Computed values

m-hafnium dioxide, Zr–N defect pair (Zr(Hf)–N(O)), charge 0, spin 1/2, on the O site with 3 Hf at a mean 2.08 Å, about C1 symmetry, nucleus: O with 1 Zr at 2.04 Å and 2 Hf at 2.05 to 2.15 Å, 2.79 Å from the atom with the most spin
functional: r2SCAN on HSE06 geometries
remark: this charge is never the stable one; the sign means little, as η is near 1
¹⁷O quadrupole coupling constant: 0.72 MHz

alpha-aluminium oxide, Tc on the Al site, charge +1, spin 3/2, about C3 symmetry, nucleus: O with 3 Al at 1.88 to 2.05 Å and 1 Tc at 2.00 Å, 2.0 Å from the atom with the most spin, mean of 3 alike
functional: r2SCAN on HSE06 geometries
¹⁷O quadrupole coupling constant: 2.64 MHz
spin-up minus spin-down electron count in the atom's Voronoi cell: 0.069 electrons

monoclinic ZrO2 (space group P21/c), Y on Zr's site next to Y on Zr's site, charge -1, spin 1/2, about C1 symmetry, nucleus: O with 2 Zr at 2.02 to 2.05 Å and 1 Y at 2.28 Å, 2.81 Å from the atom with the most spin
functional: r2SCAN on HSE06 geometries
remark: this charge is never the stable one
¹⁷O quadrupole coupling constant: 1.29 MHz
spin-up minus spin-down electron count in the atom's Voronoi cell: 0.036 electrons

ordered Hf0.5Zr0.5O2 (space group Pc, no. 7), N–Al defect pair (N(O)–Al(Hf)), polar orthorhombic phase, Hf and Zr in alternate (001) planes, charge +1, spin 1/2, on the O site with 2 Hf and 1 Zr at a mean 2.11 Å, about C1 symmetry, nucleus: O with 1 Al at 1.92 Å and 2 Zr at 2.05 to 2.14 Å, 2.66 Å from the atom with the most spin
functional: r2SCAN on HSE06 geometries
¹⁷O quadrupole coupling constant: 1.61 MHz
spin-up minus spin-down electron count in the atom's Voronoi cell: 0.021 electrons

hafnium(IV) silicate (space group I4_1/amd, no. 141), H–Ti defect pair (H(i)–Ti(Hf)), charge 0, spin 1/2, about C1 symmetry, nucleus: O with 1 Si at 1.62 Å, 1 Hf at 2.11 Å and 1 Ti at 2.17 Å, 2.17 Å from the atom with the most spin
functional: r2SCAN on HSE06 geometries
remark: the sign means little, as η is near 1
¹⁷O quadrupole coupling constant: -2.74 MHz

α-quartz SiO2 (space group P3221), Ge on Si's site next to interstitial Cu, charge +2, spin 1/2, about C1 symmetry, nucleus: O with 2 Si at 1.65 to 1.67 Å and 1 Cu at 2.24 Å, 2.24 Å from the atom with the most spin
functional: DD-PBE0 on HSE06 geometries
remark: the sign means little, as η is near 1
¹⁷O quadrupole coupling constant: -4.76 MHz

monoclinic gallia, Ti–Li defect pair (Ti(Ga)–Li(Ga)), charge +1, spin 1, on the Ga site with 4 O at a mean 1.84 Å and the Ga site with 6 O at a mean 2.00 Å, about C1 symmetry, nucleus: O with 3 Ga at 1.85 to 2.01 Å, 3.93 Å from the atom with the most spin
functional: r2SCAN on HSE06 geometries
¹⁷O quadrupole coupling constant: 1.99 MHz
spin-up minus spin-down electron count in the atom's Voronoi cell: 0.198 electrons